Formula & Space group & Case & Functional & Remark & Result \\
\hline
ZnO & P63mc & wurtzite structure, in shear on (10-10) along [0001], other stresses relaxed & r²SCAN & - & τ$_{true}$(γ = 21%) 8.03 GPa; τ$_{true}$(γ = 24.5%) 9.35 GPa; τ$_{true}$(γ = 28%) 10.6 GPa \\
amorphous multicomponent oxide with In, Ga and Zn cations in a mole ratio of 1:3:6 & - & O atom (bonded to 2 In, 1 Ga and 1 Zn; 3.84 Å from the defect) at interstitial H (charge +1; as a hydroxyl; nearest metals Zn at 2.5 Å, Zn at 2.5 Å, Zn at 2.5 Å, In at 2.6 Å and Zn at 3.1 Å) & HSE06 on r2SCAN geometries & such values missed their lab check; a learned potential made the glass & oxygen-17 quadrupolar coupling C_Q 2.51 MHz \\
the reaction cyclo[CH(SiCl3)CHCHCHCH]* → cyclo[CH(SiCl2)CHCHCHCH]* + Cl* on Si-terminated hexagonal MoSi2(10-11) & - & - & optB88-vdW//rev-vdW-DF2 & not checked against measurements & energy change of the surface reaction, each species adsorbed on its own -0.91 eV \\
amorphous In-Ga-Zn oxide (In:Ga:Zn = 4:2:3) & - & O atom (neighbours In at 2.07 Å (which has 5 O), In at 2.13 Å (5 O), In at 2.16 Å (6 O)), defect-free, quenched sample 3, rearranged to a lower form, 1 eV broadening, energy scale calibrated to ZnO's measured peak & LAK with a full core hole on r2SCAN geometries & such values missed their lab check; a learned potential made the glass & photon energy at which the O K-edge absorption cross section first reaches 0.25 Mb 531.05 eV; intensity-weighted mean energy of the O K-edge absorption (528–548 eV) 538.17 eV; E$_{peak}$ (O K-edge XAS, peak 1 of 3) 532.6 eV; O K-edge XAS peak position (peak 2 of 3) 540.6 eV; O K-edge absorption peak energy (3rd of 3 peaks) 546.4 eV \\
Mo(110), with half a layer of O in threefold hollows (2×1) & - & reaction WF6 → WF5* + F* (dissociative adsorption), 1.12 nm² cell & r2SCAN+rVV10 & a structure isn't fully relaxed & q$_{Bader}$ of the reacting Mo atom at the TS 0.56 e; q$_{Bader}$ of the reacting O atom at the TS -1.18 e; q$_{Bader}$ of the reacting W atom at the TS 3.28 e; q$_{Bader}$ of the reacting F atom at the TS -0.72 e \\
reaction TiI4(g) + 4/3 Si3H8(g) → TiSi2(s) + 2 SiI2(g) + 16/3 H2(g) & - & - & RPBE//rev-vdW-DF2 & this method missed its lab check, putting depositions too far uphill & reaction energy (electronic) 2.48 eV; Gibbs reaction energy at 200 °C, all gases at 1 bar each -0.47 eV; Gibbs reaction energy at 300 °C, all gases at 1 bar each -1.02 eV; Gibbs reaction energy at 400 °C, all gases at 1 bar each -1.57 eV \\
rhodium & Fm-3m & one chlorine atom captured by a single vacancy, equilibrium vacancies, 1 bar Cl$_2$, compound formation excluded & PBEsol on rescaled r2SCAN geometries & not checked against measurements & common logarithm of the equilibrium Cl-to-host atom ratio in solid solution at 100 °C -41.8; common logarithm of the equilibrium Cl-to-host atom ratio in solid solution at 400 °C -24.4; common logarithm of the equilibrium Cl-to-host atom ratio in solid solution at 800 °C -16.3 \\
4H-SiC & P63mc & Ag on Si's site, on the hexagonal site of Si, net spin 2 μB at charge -1 and 1 μB at charge -2 & HSE06 & the spin is unsure; such barriers missed their lab check, and real ones can be far lower & Marcus activation energy for electron capture by the defect in charge state -1 0.70 eV \\
bare, unpassivated (001) surface of the monoclinic polymorph of HfO$_2$ & - & C atom (in CH3; bonded to 3 H, and to Hf of the surface) of reacted AlMe3 (split into C2H6Al (on Hf and O) and CH3 (on Hf)), coverage 0.95 × 10¹⁴ cm⁻² & r2SCAN+rVV10 & the surface is metastable, as it has a lower form; other products may be lower & interatomic distance between bonded C and H atoms 1.10 angstrom; interatomic distance of the C-Hf bond (adsorbate to substrate) 2.24 angstrom; z coordinate relative to the highest non-hydrogen atom of the slab without adsorbate 0.9 angstrom \\
CCHCCHO* + O* -> CCHCCO* + OH* on Ru (10-11) & - & - & RPBE//rev-vdW-DF2 & - & activation energy relative to the separately adsorbed reactants 1.96 eV \\
amorphous InGaZnO$_4$ quenched at 3 K/ps & - & O atom (bonded to 3 In and 1 Ga at 2.01 to 2.35 Å), defect-free, melt-quenched sample 5 & r²SCAN & such values missed their lab check; a learned potential made the glass & oxygen-17 quadrupolar coupling C_Q -2.22 MHz; electric field gradient asymmetry parameter 0.84 \\
H atom transfer from adsorbed CH$_3$CCHC to the Al-terminated θ-CuAl$_2$(001) surface, leaving CH$_2$CCHC* & - & - & r2SCAN+rVV10//rev-vdW-DF2 & not checked against measurements; the surface itself rearranges & energy change of the surface reaction, each species adsorbed on its own 0.48 eV \\
clean W(110) & - & reaction Ru(EtCp)2 → C14H17Ru* + H* (by C-H scission; Ru(EtCp)2 = bis(ethylcyclopentadienyl)ruthenium) at a full inhibitor layer of pyridine (bound by pyridine → C5H4N* + ½ H2; 4.7 per nm²), in-plane cell area 1.48 nm², pressure of the gas 10 Pa & transition-state theory on optB88-vdW//r2SCAN+rVV10 & not checked against measurements; assumes that the H is carried off; the inhibitors move aside, over an unknown barrier; with estimated vibrations & common logarithm of the net per-site reaction rate in s⁻¹ at 150 °C, competition from other reactions ignored -15.0; common logarithm of the net per-site reaction rate in s⁻¹ at 250 °C, competition from other reactions ignored -12.5; common logarithm of the net per-site reaction rate in s⁻¹ at 350 °C, competition from other reactions ignored -10.8 \\
gas-phase electron-impact dissociative ionization RuCl2Br + e⁻ → Br⁺ + RuCl2 + 2e⁻ & - & - & ωB97M-V//ωB97X-D3(BJ) & not checked against measurements & thermochemical threshold E$_{th}$(0 K) 13.45 eV \\
homogeneous gas-phase Nb((CH$_3$)$_3$CN)(N(CH$_3$)$_2$)3 + SiH$_4$ reaction producing Nb((CH$_3$)$_3$CNH)(N(CH$_3$)$_2$)3(SiH$_3$) & - & - & ωB97M-V//ωB97X-D3(BJ) & not checked against measurements & enthalpy of reaction at 298 K 31.8 kJ mol⁻¹; Gibbs free energy change for the reaction at 100 °C and 1 bar 87.6 kJ mol⁻¹; Gibbs free energy change for the reaction at 200 °C and 1 bar 102.1 kJ mol⁻¹; Gibbs free energy change for the reaction at 300 °C and 1 bar 116.4 kJ mol⁻¹; Gibbs free energy change for the reaction at 400 °C and 1 bar 130.4 kJ mol⁻¹ \\
dangling bond of N3≡Ga• type near the Si$_3$N$_4$ interface with both polar faces of Al$_{0.25}$Ga$_{0.75}$N & - & interface 1: metal-face Al$_{0.25}$Ga$_{0.75}$N(0001)/Si$_3$N$_4$, 0.6 Å into Al$_{0.25}$Ga$_{0.75}$N & HSE06 & one site in one model; a metastable level; this method failed its lab check on Si and SiC & ε(+1/0) − E$_{VBM}$, Al$_{0.25}$Ga$_{0.75}$N 2.89 eV; E$_c$ − E(+1/0), Al$_{0.25}$Ga$_{0.75}$N 0.83 eV; (+1/0) charge transition level above the VBM of amorphous Si$_3$N$_4$ 2.15 eV; conduction band minimum of amorphous Si$_3$N$_4$ minus the (+1/0) charge transition level 2.30 eV \\
Cu2O & Pn-3m & Gd on Cu's site, with the pure elements as reservoirs & HSE06 & the guest's 4f shell is frozen; not checked against measurements & defect formation energy with E$_F$ halfway between the VBM and CBM -2.30 eV; ground-state defect charge for E$_F$ − E$_V$ = E$_g$/2 2 e; defect formation energy ΔH$_D$,q (q = +2, E$_F$ = E$_V$) -4.33 eV; defect formation energy ΔH$_D$,q (q = +1, E$_F$ = E$_V$) -2.99 eV \\
splitting of the silicon model compound Si(OH)$_3$-SiH$_3$ at the Si-Si bond by the F⁻ anion in water & - & 1 further explicit water, etchant at 1 mol/L, associative path & ωB97M-V/SMD//B3LYP-D4 & this method missed its lab check; with so few waters the separated reactants lie too high, so the etchant seems too reactive & Gibbs energy change ΔG for forming the prereaction complex from the separated reactants at 25 °C -14.4 kJ mol⁻¹; first transition-state free energy referenced to the reactants at infinite separation (silicon–fluorine bond formation, 25 °C) 1.4 kJ mol⁻¹; free energy of the adduct intermediate relative to the isolated reactants at 25 °C -15.0 kJ mol⁻¹; G$_{rel}$(TS2) for Si-Si scission and H transfer (T = 25 °C, isolated reactants = 0) -5.2 kJ mol⁻¹; free energy of the product complex with respect to the isolated reactants at 25 °C -120.3 kJ mol⁻¹ \\
Si segregated to the coincidence interface between Mo(110) and Ti(0001) & - & interfacial solute density of one atom per 1.05 nm², 15:14 surface cells in coincidence at 0.4°, titanium layer strained by 1.4% and -0.6% & r²SCAN & not checked against measurements; an idealized interface, with no sites tried inside the Ti; the partner has distorted; the host has moments that may be an artifact & energy of segregation to the free titanium fracture surface from substitutional solution in bulk molybdenum (negative when exothermic) 0.14 eV \\
gas-phase reaction AlBr3(NH2Me) → AlBr3 + MeNH2 & - & - & CCSD(T)//PBE0-D3(BJ) & - & bond dissociation enthalpy at 298 K 171.4 kJ mol⁻¹ \\
clean TiN(100) & - & reaction Hf(NO3)4 → HfN3O9* + NO3* (in which further bonds part too), in-plane cell area 1.16 nm², pressure of the gas 10 Pa & transition-state theory on rev-vdW-DF2//r2SCAN+rVV10 & this method missed its lab check on sticking probabilities; a lower, reacted state exists; an upper limit; no saddle was found; other bonds change too; the adsorbed molecule has a nearly broken bond & common logarithm of the net per-site reaction rate in s⁻¹ at 150 °C, competition from other reactions ignored 4.1; common logarithm of the net per-site reaction rate in s⁻¹ at 250 °C, competition from other reactions ignored 4.0; common logarithm of the net per-site reaction rate in s⁻¹ at 350 °C, competition from other reactions ignored 4.0; common logarithm of the net per-site reaction rate in s⁻¹ at 450 °C, competition from other reactions ignored 4.0 \\
Pt$_3$Ta & Pmmn & r2SCAN-relaxed structure, a < c < b & LAK + Boltzmann transport with a constant mean free path & the same calculation in r2SCAN missed its lab check; so anisotropic that a polycrystal's value can lie far from the mean & initial slope dρ_H/dB of the ordinary Hall resistivity for B ∥ a at 295 K (negative if electron-like) 3.74 ×10⁻¹⁰ m³/C; ordinary low-field Hall coefficient R$_H$ for B ∥ b at 295 K (negative for electrons) -0.683 ×10⁻¹⁰ m³/C; normal Hall coefficient at 295 K in a weak magnetic field parallel to c (negative for n-type conduction) 0.712 ×10⁻¹⁰ m³/C; ordinary ⟨R$_H$⟩ (295 K, B → 0, orientation average) 1.26 ×10⁻¹⁰ m³/C \\
c-boron nitride & - & substitutional aluminum impurity at the boron site ($\mathrm{Al_{B}}$), neutral, defect concentration 1 × 10²⁰ cm⁻³ & HSE06 (partly with r2SCAN force constants) + T-matrix and Boltzmann transport & the same calculation in r2SCAN missed its lab check & avg. phonon-defect relaxation rate 1/τ$_{def}$ (f = 3 THz) 0.097 ns⁻¹; avg. phonon-defect relaxation rate 1/τ$_{def}$ (f = 4 THz) 0.34 ns⁻¹; avg. phonon-defect relaxation rate 1/τ$_{def}$ (f = 6 THz) 2.6 ns⁻¹; avg. phonon-defect relaxation rate 1/τ$_{def}$ (f = 8 THz) 17 ns⁻¹; avg. phonon-defect relaxation rate 1/τ$_{def}$ (f = 12 THz) 240 ns⁻¹; avg. phonon-defect relaxation rate 1/τ$_{def}$ (f = 16 THz) 100 ns⁻¹ \\
CoAl & Pm-3m & free-standing 1.74 nm diameter [100] nanowire, 60 atoms per repeat, as Al30Co30 & PBEsol & - & Fermi-level DOS per atom 0.599 states/(eV atom) \\
scission of surface-bound Co(CO)(NO) into surface-bound Co(NO) and CO on Co(0001) & - & - & RPBE//rev-vdW-DF2 & this method puts whole depositions too far uphill; a ligand is bound by another atom than usual & energy change of the surface reaction, each species adsorbed on its own 0.04 eV \\
Nb & Im-3m & La on Nb's site & LAK + defect scattering theory & - & dρ_0/dc (c → 0) 5.18 μΩ cm per at.% \\
organosilicate glass (SiCOH) with CH2 as a quarter of its bridges (modelled as Si32C16O48H32) & - & reaction Si-C + H2 → Si-H + H-C of one molecule with one Si-C bond, at one 1.88 Å bond picked as typical, with the attacked Si bonded to 2 O and 2 C, and the leaving C to 2 H and 2 Si at angles of 107°, 108° and 118° to the bond & r2SCAN+rVV10 & this method missed its lab check on reaction energies; the glass is a bond-switching model & G(products) − G(reactants) at 25 °C with each gas at 1 bar 0.99 eV; G(products) − G(reactants) at 400 °C with each gas at 1 bar 1.49 eV; G(products) − G(reactants) at 900 °C with each gas at 1 bar 2.16 eV \\
the gas-phase dissociative ionization e⁻ + V(NEtMe) → V⁺ + NEtMe + 2 e⁻ & - & - & B2GP-PLYP-D3(BJ)//ωB97X-D3(BJ) & not checked against measurements & thermochemical threshold E$_{th}$(0 K) 9.45 eV \\
H-terminated Si(111) (one H per surface Si atom) & - & ordered monolayer of the alkene C6H12 (Si-H* + R-CH=CH2 → Si-CH2CH2R*, R = butyl), packing density 3.13 molecules/nm², 2 per supercell & rev-vdW-DF2 & this kind of calculation missed its lab check; such changes were mostly too negative & work function change upon coating (vacuum level shift, no band bending) -0.61 eV \\
gas-phase ligand exchange Cu(acac)2 + SiH2Cl2 → CuH(acac) + SiHCl2OC(CH3)(CHC(CH3)(O)) & - & acac: acetylacetonate & r2SCAN-D4//ωB97X-D3(BJ) & not checked against measurements; the saddle lies below the separated products & Δ‡H at 298 K (doublet PES, referenced to separated reactants) 46.1 kJ mol⁻¹ \\
*Al(C$_2$H$_5$)$_3$Cl + *Ti(CH$_3$)Cl$_2$ → *Al(C$_2$H$_5$)$_2$Cl + *Ti(C$_2$H$_5$)(CH$_3$)Cl$_2$ on Al-terminated Al$_3$Ti(110) & - & - & rev-vdW-DF2 & this method puts whole depositions too far uphill & energy change of the surface reaction, each species adsorbed on its own -0.60 eV \\
a-In$_2$O$_3$ & - & O atom (bonded to 4 In at 2.12 to 2.22 Å) (the lower in coupling of 2 such), defect-free, melt-quenched sample 3 & r2SCAN with semicore states & such values missed their lab check; a learned potential made the glass & oxygen-17 quadrupolar coupling C_Q -2.48 MHz \\